Computed values

compound; space group; system; functional; remark; result
Cd4Hg2S3Se3; P3m1; (0001) biaxial strain, ε∥ = +1.6%, ε⊥ = 0; HSE06; -; "mean distance to the nearest neighbour 2.612 Å; shortest distance from S to its first shell of neighbours 2.570 Å; longest distance from S to its first shell of neighbours 2.624 Å"
SnAg2SrS4; I222; -2.4% strain along [010], no Poisson relaxation; HSE06; -; "mean distance to the nearest neighbour 2.513 Å; shortest distance from Sr to its first shell of neighbours 3.202 Å; longest distance from Sr to its first shell of neighbours 3.276 Å"
Se; C2221; -3% uniaxial strain along [010], other dimensions held; rev-vdW-DF2; -; "mean distance to the nearest neighbour 2.310 Å; shortest distance from Se to its first shell of neighbours 2.310 Å; longest distance from Se to its first shell of neighbours 2.513 Å"
ordered Cd0.2Zn0.8Se; I-4m2; using the PbZn4Se5 cell parameters; HSE06; -; "mean distance to the nearest neighbour 2.546 Å; mean distance from the Cd site to its 4 nearest neighbours 2.695 Å"
gamma-AlTi; P4/mmm; +2.25% strain along [110], no Poisson relaxation; r²SCAN; -; "mean distance to the nearest neighbour 2.841 Å; shortest distance from Ti to its first shell of neighbours 2.841 Å; longest distance from Ti to its first shell of neighbours 2.872 Å"
Ag3K2FrSb2; R-3m; using the FrRb2Ag3Sb2 cell parameters; PBEsol; -; "mean distance to the nearest neighbour 3.119 Å; mean distance from the K site to its 14 nearest neighbours 3.822 Å"
Al2CdO4; Imma; (001) biaxial strain, ε∥ = +4.5%, ε⊥ = 0; HSE06; -; "mean distance to the nearest neighbour 1.924 Å; shortest distance from Al to its first shell of neighbours 1.832 Å; longest distance from Al to its first shell of neighbours 2.142 Å"
hexagonal WC; P-6m2; (11-20) biaxial strain, ε∥ = +1.5%, ε⊥ = 0; r²SCAN; -; "mean distance to the nearest neighbour 2.219 Å; shortest distance from W to its first shell of neighbours 2.219 Å; longest distance from W to its first shell of neighbours 2.230 Å"
V5MnOs4; P4/mmm; on the lattice of V5MnFe4; r²SCAN; -; "mean distance to the nearest neighbour 2.544 Å; mean distance from the Os site to its 8 nearest neighbours 2.579 Å"
RbCsI2O6; Pm; using the CsKI2O6 cell parameters; HSE06; -; "mean distance to the nearest neighbour 2.067 Å; mean distance from the Rb site to its 12 nearest neighbours 3.283 Å"
InIrLi2; I4/mmm; -; r²SCAN; doubtful; "mean distance to the nearest neighbour 2.753 Å; lattice constant c 7.954 Å"
CrNaTe2; R-3m; using the AgCrTe2 cell parameters; r²SCAN; -; "mean distance to the nearest neighbour 2.707 Å; mean distance from the Na site to its 2 nearest neighbours 2.714 Å"